Computed values

RPBE//rev-vdW-DF2 gives TiBr₄ on Si-terminated TiSi(210) (b < c < a setting) (remark: the same calculation in rev-vdW-DF2 missed its lab check on binding energies) a free energy of adsorption with harmonic vibrational contributions at 200 °C and 10 Pa of 0.70 eV, a free energy of adsorption with harmonic vibrational contributions at 300 °C and 10 Pa of 0.97 eV and a free energy of adsorption with harmonic vibrational contributions at 400 °C and 10 Pa of 1.24 eV.

rev-vdW-DF2 gives adsorbed SiH₃OC(CH₃)(CHC(CH₃)(O)) on CoSi(100) with Co/Si termination (remark: this method missed its lab check on binding energies; a lower, chelated state may have been missed) a free energy of adsorption with harmonic vibrational contributions at 200 °C and 10 Pa of -1.38 eV, a free energy of adsorption with harmonic vibrational contributions at 300 °C and 10 Pa of -1.05 eV and a free energy of adsorption with harmonic vibrational contributions at 400 °C and 10 Pa of -0.73 eV.

r2SCAN+rVV10//rev-vdW-DF2 predicts that SiFI3 adsorbed on Mo/Si-terminated tetragonal MoSi2(110) (remark: the same calculation in rev-vdW-DF2 missed its lab check on binding energies) has a free energy of adsorption with harmonic vibrational contributions at 200 °C and 10 Pa of -1.65 eV, a free energy of adsorption with harmonic vibrational contributions at 300 °C and 10 Pa of -1.38 eV and a free energy of adsorption with harmonic vibrational contributions at 400 °C and 10 Pa of -1.11 eV.

optB88-vdW//rev-vdW-DF2 gives atomic Br adsorbed on Si/Ti-terminated C54-TiSi2(131) (axes a < b < c) (remark: the same calculation in rev-vdW-DF2 missed its lab check on binding energies) a free energy of adsorption with harmonic vibrational contributions at 200 °C and 10 Pa of -2.84 eV, a free energy of adsorption with harmonic vibrational contributions at 300 °C and 10 Pa of -2.64 eV and a free energy of adsorption with harmonic vibrational contributions at 400 °C and 10 Pa of -2.44 eV.

optB88-vdW//rev-vdW-DF2 gives the NHNH/Ru(10-15) adsorption system (remark: the same calculation in rev-vdW-DF2 missed its lab check on binding energies) a free energy of adsorption with harmonic vibrational contributions at 200 °C and 10 Pa of -1.71 eV, a free energy of adsorption with harmonic vibrational contributions at 300 °C and 10 Pa of -1.44 eV and a free energy of adsorption with harmonic vibrational contributions at 400 °C and 10 Pa of -1.17 eV.

optB88-vdW//rev-vdW-DF2 predicts that Al(C₂H₅)Br₂* on Al/Sc-terminated Al₃Sc(111) (remark: the same calculation in rev-vdW-DF2 missed its lab check on binding energies; some starts fell apart, so it may be short-lived) has a free energy of adsorption with harmonic vibrational contributions at 200 °C and 10 Pa of -0.75 eV, a free energy of adsorption with harmonic vibrational contributions at 300 °C and 10 Pa of -0.48 eV and a free energy of adsorption with harmonic vibrational contributions at 400 °C and 10 Pa of -0.22 eV.

rev-vdW-DF2 predicts that Al(hfac)(CH3)2 adsorbed on Rh(211) (hfac: hexafluoroacetylacetonate) (remark: this method missed its lab check on binding energies; some starts fell apart, so it may be short-lived) has a free energy of adsorption with harmonic vibrational contributions at 200 °C and 10 Pa of -1.20 eV, a free energy of adsorption with harmonic vibrational contributions at 300 °C and 10 Pa of -0.88 eV and a free energy of adsorption with harmonic vibrational contributions at 400 °C and 10 Pa of -0.56 eV.

optB88-vdW//rev-vdW-DF2 gives H₂O on the Ru/Si-terminated CsCl-type RuSi(110) surface (remark: the same calculation in rev-vdW-DF2 missed its lab check on binding energies) a free energy of adsorption with harmonic vibrational contributions at 200 °C and 10 Pa of 0.62 eV, a free energy of adsorption with harmonic vibrational contributions at 300 °C and 10 Pa of 0.82 eV and a free energy of adsorption with harmonic vibrational contributions at 400 °C and 10 Pa of 1.02 eV.

rev-vdW-DF2 gives CH3 adsorbed on Al/Co-terminated CoAl(110) (remark: this method missed its lab check on binding energies) a free energy of adsorption with harmonic vibrational contributions at 200 °C and 10 Pa of -1.08 eV, a free energy of adsorption with harmonic vibrational contributions at 300 °C and 10 Pa of -0.83 eV and a free energy of adsorption with harmonic vibrational contributions at 400 °C and 10 Pa of -0.59 eV.

rev-vdW-DF2 predicts that Cu(dmap)2 adsorbed on Al-terminated θ-CuAl2(001) (dmap: 1-dimethylamino-2-propoxide) (remark: this method missed its lab check on binding energies) has a free energy of adsorption with harmonic vibrational contributions at 200 °C and 10 Pa of -3.06 eV, a free energy of adsorption with harmonic vibrational contributions at 300 °C and 10 Pa of -2.75 eV and a free energy of adsorption with harmonic vibrational contributions at 400 °C and 10 Pa of -2.45 eV.

rev-vdW-DF2 gives the CH₃NC(CH₃)NCH₂/Co(0001) adsorption system (remark: this method missed its lab check on binding energies) a free energy of adsorption with harmonic vibrational contributions at 200 °C and 10 Pa of -1.08 eV, a free energy of adsorption with harmonic vibrational contributions at 300 °C and 10 Pa of -0.79 eV and a free energy of adsorption with harmonic vibrational contributions at 400 °C and 10 Pa of -0.50 eV.

RPBE//rev-vdW-DF2 gives F(ads) on Ir(111) (remark: the same calculation in rev-vdW-DF2 missed its lab check on binding energies) a free energy of adsorption with harmonic vibrational contributions at 200 °C and 10 Pa of -2.19 eV, a free energy of adsorption with harmonic vibrational contributions at 300 °C and 10 Pa of -1.99 eV and a free energy of adsorption with harmonic vibrational contributions at 400 °C and 10 Pa of -1.79 eV.